1. orthorhombic NiZnGa in #38: r²SCAN width of hyperbolic range 0.00 eV, mean interband ε2 from 800 to 2500 nm 16
2. tetragonal Hf2RhCu in #123: r²SCAN width of hyperbolic range 0.00 eV, mean interband ε2 from 800 to 2500 nm 33